DFT results

Within DFT-HSE06, B on Ti's site in cubic SrTiO3 (Pm-3m) (remark: not checked against measurements) is found to have a q_max (stable charge states) of 3 e and a lowest charge state that is stable of -1 e. The Ru interstitial (Ru_{i}) in zinc-blende GaP was studied in DD-RSH-CAM (remark: a lower state may be missing; this method missed its lab check), where its q_max (stable charge states) equals 2 e. Within DD-RSH-CAM, a N-for-Se substitution (NSe) in GeAsSe (Pnna) (remark: this method missed its lab check) is found to have a q_max (stable charge states) of 1 e and a lowest charge state that is stable of -1 e. The Ti interstitial (Ti_{i}) in rhombohedral AlLaO3 (R-3c) was studied in DD-RSH-CAM (remark: a lower state may be missing; the guest may have taken a host atom's site; a further charge may be stable; this method missed its lab check), where its q_max (stable charge states) equals 4 e. An In-for-Hf substitution (InHf) in ZrHfO4 (P21) (an ordered alloy) was studied in r²SCAN with HSE06 band edges (remark: this method missed its lab check), where its q_max (stable charge states) equals 1 e and its lowest charge state that is stable equals -1 e. Within DFT-HSE06, the Na interstitial (Na_{i}) in TiZrPb2O6 (R3m) (remark: a lower state may be missing; a further charge may be stable; this method missed its lab check) is found to have a q_max (stable charge states) of 1 e and a lowest charge state that is stable of 0.00 e. Within DFT-HSE06, substitutional Hf (HfSi) in diamond cubic Si (remark: a charge may not be stable) is found to have a q_max (stable charge states) of 2 e. Within DFT-HSE06, a K-for-Y substitution (KY) in cubic Y2O3 (on the 8a site with 6 O neighbours at a mean 2.28 Å) is found to have a q_max (stable charge states) of 1 e and a lowest charge state that is stable of -2 e. A Re-for-Zr substitution (ReZr) in baddeleyite (ZrO2) was studied in DD-RSH-CAM, where its q_max (stable charge states) equals 3 e and its lowest charge state that is stable equals -1 e. A P-for-Zn substitution (PZn) in GaInZnO4 (R3m) was studied in r²SCAN with HSE06 band edges (remark: a further charge may be stable), where its q_max (stable charge states) equals 3 e and its lowest charge state that is stable equals 2 e. Within r²SCAN with HSE06 band edges, the K interstitial (K_{i}) in rutile (TiO2) (remark: a lower state may be missing; a further charge may be stable) is found to have a q_max (stable charge states) of 1 e and a lowest charge state that is stable of 0.00 e. A La-for-Si substitution (LaSi) in zircon (ZrSiO4) was studied in DFT-HSE06 (remark: a further charge may be stable; not checked against measurements), where its q_max (stable charge states) equals 3 e and its lowest charge state that is stable equals -1 e.